Calculated properties

compound  space group  theory  ΘD (elastic) [K]
SrCa2P2  P-3m1  PBEsol  322.1